Simulation summary

When the CpRh(C2H4)2/purge/O3/purge/H2/purge recipe for thermal ALD of Rh on Rh(111) (doses: 10 Pa for 2 s then 100 Pa for 10 s then 100 Pa for 10 s, with 5 s purges) is calculated with a mean-field microkinetic model on RPBE//rev-vdW-DF2 (worse than guessing on published processes) (remark: this model missed its lab check; the model has no sink for the precursor's carbon, so any that stays limits growth; no growth of Rh; that may be false, as this functional puts deposition too far uphill), the net number of Rh atoms deposited per unit area per cycle at 100 °C is 0.00 atoms/nm², the net number of Rh atoms deposited per unit area per cycle at 200 °C is 0.00 atoms/nm², the net number of Rh atoms deposited per unit area per cycle at 300 °C is 0.00 atoms/nm² and the net number of Rh atoms deposited per unit area per cycle at 400 °C is -0.14 atoms/nm².